First-principles data

DFT-r2SCAN gives FeSi-type RhSn a lattice constant a of 5.160 Å, a density of 10.71 g/cm³, a mean distance to the nearest neighbour of 2.699 Å and a shortest distance between two atoms of 2.699 Å. Measurements on it find a = 5.12 Å (FeSi type (B20)). DFT-PBE gives substitutional gallium on the cadmium site (Ga$_{\mathrm{Cd}}$) in spinel CdAl$_{2}$O$_{4}$ (1 in 8) a lattice constant a of 8.457 Å, a mean distance from the doped site to its 4 nearest neighbours of 1.919 Å and a change in volume per atom of -0.618 %. DFT-PBE gives substitutional zinc on the nickel site (Zn$_{\mathrm{Ni}}$) in NiSi$_{2}$ (space group Fm-3m, cubic) (12.5% Zn) a lattice constant a of 5.507 Å, a mean distance from the doped site to its 8 nearest neighbours of 2.476 Å and a change in volume per atom of 3.573 %. DFT-r2SCAN predicts that YInScAlO$_{6}$ (space group R3, rhombohedral) has a lattice constant a of 5.346 Å and a lattice constant c of 13.86 Å. PBE+D3(BJ) predicts that P substituting for Te in tetradymite-type Sb2SeTe2 (space group R-3m) (under +2% of biaxial strain in the (0001) plane, 7.14% P) has a lattice constant a of 4.272 Å, a lattice constant c of 28.31 Å, a mean distance from the doped site to its 3 nearest neighbours of 2.659 Å and a change in volume per atom of -1.218 %. DFT-r2SCAN predicts that rock-salt GeC (space group Fm-3m, cubic) has a lattice constant a of 4.344 Å. DFT-PBEsol predicts that substitutional nickel on the cobalt site (Ni$_{\mathrm{Co}}$) (next to 6 Co, 1 Ge and 6 Si) in Co$_{4}$GeSi$_{3}$ (space group R3, rhombohedral) (25% Ni) has a lattice constant a of 6.267 Å, a lattice constant c of 7.750 Å, a mean distance from the doped site to its 13 nearest neighbours of 2.544 Å and a change in volume per atom of 1.163 %. DFT-PBEsol gives substitutional tellurium on the iodine site (Te$_{\mathrm{I}}$) in AgI (space group I4/mmm, tetragonal) (under -0.8% of biaxial strain in the (001) plane, 1 in 16) a lattice constant a of 4.198 Å, a lattice constant c of 5.999 Å, a mean distance from the doped site to its 6 nearest neighbours of 2.856 Å and a change in volume per atom of -0.483 %.